DFT results

CaZn2P2 in #164, -1% [0001] uniaxial strain by DFT-r2SCAN => calculated band gap 1.1 eV